Calculated properties

crystal, symmetry, method, centre of gravity of the occupied Bi 6p states with respect to the top of the valence band [eV]
Mg8PbBi6, "R-3, #148", r²SCAN+rVV10, -2.25